DFT results

[GGA-PBEsol] ordered As2Se1.5S1.5, freestanding sheet, uniaxial strain ε_xx = +1%, x ∥ shortest lattice vector (remark: doubtful): E_vac − E_CBM = 3.72 eV
[PBE0] BiAlO3 (space group R-3c): calculated band-gap energy = 4.20 eV